With LAK ΔSCF on r²SCAN geometries, we obtain for a Zn atom (neighbours O at 1.94, 1.95, 2.03 and 2.09 Å; nearest metal Zn at 2.67 Å) in a-InGaZnO$_{4}$ (cooling rate 3 K/ps) (quenched structure 4, no defects) (remark: not checked against measurements; a learned potential made the glass) a Zn 2p BE shift vs. mean Zn BE of the defect-free film of 0.26 eV.